formula; theory; remark; shortest adatom–Au bond length at the global-minimum site [Å]; height h at the preferred adsorption site, above the top atom of the clean surface [Å]; Bader charge at the lowest-energy site [e]; adatom local spin magnetic moment, magnitude, by Hirshfeld analysis at the energetically most favourable site [Bohr magnetons]
single iridium atom on the (100) face of gold; r2SCAN+rVV10; "the adatom is metastable, as it's lower once it enters or rearranges the surface; functionals disagree on its spin"; 2.59; 1.29; 0.02; 1.29